First-principles data

[DFT (PBEsol)] CoCN₂ in P6₃/mmc, biaxial ε_∥ = -2%, (0001) plane: volume = 8.3 Å³ per atom
[r2SCAN meta-GGA] InGaAl₄As₆ in P3m1: volume = 23.7 Å³ per atom